Calculated properties

r2SCAN's bands fitted to HSE06's (with spin-orbit coupling) predicts that NiSiO4 (P-3m1, #164) (temperature: 600, bands: hse06, doping: 21) has a band gap (+) or band overlap (−) of the band structure used, in HSE06 with SOC of 2.71 eV.
r2SCAN's bands fitted to HSE06's (with spin-orbit coupling) predicts that Ba3PbTe4 (Cmcm) (temperature: 600, bands: hse06, doping: 21) has a band gap (+) or band overlap (−) of the band structure used, in HSE06 with SOC of 1.63 eV.
r2SCAN's bands fitted to HSE06's (with spin-orbit coupling) predicts that cubic antiperovskite SnBa3O has a band gap (+) or band overlap (−) of the band structure used, in HSE06 with SOC of 0.04 eV.
r2SCAN's bands fitted to HSE06's (with spin-orbit coupling) predicts that BaSr2PbTe4 (Cmmm) (temperature: 600, bands: hse06, doping: 21) has a band gap (+) or band overlap (−) of the band structure used, in HSE06 with SOC of 2.18 eV.